First-principles data

ZnCdHgSe2Te in Cm by r2SCAN+rVV10 -> alloy formation enthalpy from the P3m1 parent compounds Cd2HgSe2Te and Zn2HgSe2Te -0.452 meV per atom